Calculated properties

We ran SCAN on ScGaAl₂N₄ in No. 156 (uniaxially strained by -0.5% along [0001]) and found that its calculated smallest direct gap is 3.511 eV.